{"formula": "single W adatom on suspended monolayer 1H (trigonal prismatic) MoS2 with one Mo site occupied by Re", "case": "transition state for permeation through the layer", "xc": "r2SCAN+rVV10", "shortest W-Re distance [Å]": 2.61, "deformation energy of the sheet [eV]": 7.66}
{"formula": "gas-phase DI channel e⁻ + CF3I → 2e⁻ + CF3⁺ + I", "xc": "ωB97M-V//ωB97X-D3(BJ)", "thermochemical threshold energy at 0 K [eV]": 11.18}
{"formula": "Cu3Au-type Au3Li", "case": "relaxed using the r2SCAN functional", "xc": "HSE", "ballistic conductance per area (across the (001) plane) [×10¹⁵ S/m²]": 0.606, "ballistic conductance per area (across the (110) plane) [×10¹⁵ S/m²]": 0.651, "ballistic conductance per area (across the (111) plane) [×10¹⁵ S/m²]": 0.654}
{"formula": "Ti(cyclo[CCHCHCHCH])Cl3 adsorbed on Si-terminated TiSi(210) (axes b < c < a)", "xc": "optB88-vdW//rev-vdW-DF2", "remark": "the same calculation in rev-vdW-DF2 missed its lab check; a bond is so stretched that an adsorbate may be little more than its pieces", "formation energy (against Ti(s), CH4(g), HCl(g) and H2(g)) [eV]": -1.22}